DFT (PBEsol) gives w-ZnO:Be with Be at 8.33% of cation sites ((0001) thin film, +3% epitaxial strain, one Zn44Be4O48 SQS supercell, lowest unconstrained path found for ferroelectric switching of 48 f.u.) (remark: not checked against measurements) an energy barrier to polarisation reversal, ΔEb of 44.9 meV per formula unit. harmonic transition-state theory on rev-vdW-DF2 predicts that SiH3Cl(ads) → SiH3(ads) + Cl(ads) on Si-terminated IrSi(011), axes b < a < c, at an Si precoverage of 7.6 nm⁻² (1.57 nm² surface supercell) (remark: this method missed its lab check on clean surfaces' barriers) has a log10(kf/s⁻¹) at 200 °C of 6.2, a log10(kf/s⁻¹) at 300 °C of 7.2, a log10(kf/s⁻¹) at 400 °C of 7.8 and a log10 of the reaction probability per incident gas molecule at 300 °C of -4.7. DFT (r2SCAN) gives Li(i) migration in Ta (tantalum) (space group Im-3m) a q_Bader(Li) at the transition state of 0.75 e, a local magnetic moment on Li in the transition state of 0 μ_B, a defect relaxation volume in the saddle-point configuration of 13.6 Å³ and a nearest lithium-tantalum distance at the transition state of 2.12 Å. rev-vdW-DF2//r²SCAN+rVV10 predicts that the reaction Sc(CF3COO)2* + F* + CF3COOH(g) → Sc(CF3COO)3* + HF(g) at a top Sc atom (originally bonded to 5 F) on ScF3(100) at its fivefold site (1.62 nm² cell) (remark: not checked against measurements; a state may be metastable; includes a rearrangement of the surface) has a reaction energy of the ligand's uptake of 0.12 eV.